formula & symmetry & method & bulk modulus [GPa] \\
\hline
TiSc2Ag2S6 & P-31m & DFT (r2SCAN) & 68 \\
IrCo5Mo2 & Amm2 & DFT (r2SCAN) & 238 \\
AlZn2SrSi & Imm2 & DFT (r2SCAN) & 67 \\
AlAgSr & P2_1/c & DFT (r2SCAN) & 42 \\